| Formula | Symmetry | Case | Theory | Result |
|---|---|---|---|---|
| RhAl3 | #136 | iron incorporated on the rhodium sublattice (FeRh), 1 of 8 replaced | DFT-LDA | density of electronic states g(E) within roughly 0.4 eV on either side of the Fermi level 0.271 states/eV per atom |
| SrPdZnGa | R3m | neutral Sr vacancy, 32-atom cell | r2SCAN+SOC | density of electronic states g(E) within roughly 0.4 eV on either side of the Fermi level 0.439 states/eV per atom |
| Co5IrPd6 | Cm | close pair | DFT (PBEsol) | density of electronic states g(E) within roughly 0.4 eV on either side of the Fermi level 1.133 states/eV per atom; spin polarisation in the vicinity of the Fermi level -45.43 %; maximum local spin moment 2.003 μB; pair interaction energy E_int (negative values indicate attraction) 0.044 eV |
| tungsten diarsenide | #12 | scandium incorporated on the tungsten sublattice (ScW), 1 of 12 replaced | DFT (PBEsol) | density of electronic states g(E) within roughly 0.4 eV on either side of the Fermi level 0.393 states/eV per atom |